First-principles data

With DFT (PBEsol), we obtain for trigonal Pt-Au compound Pt₃Au₂ in P-3m1, #164 (+3% (11-20) biaxial strain) (remark: without LO-TO splitting) a highest zone-center phonon frequency of 140 cm-1.
Calculations on Al2B2SbAs3 in Cm with HISS (remark: doubtful) yield a calculated smallest direct gap of 0.407 eV.
With vdW-DF-cx, we obtain for tetragonal Hf-Ti-Pd compound HfTiPd in P4/nmm, #129 a density of states within about 0.2 eV of the Fermi level of 0.703 states/eV per atom.
With PET-OMat-S (machine-learned potential), we obtain for hexagonal Sc-Ag-Al compound ScAg₂Al₃ in P6/mmm, #191 a volume of 18.3 Å³/atom.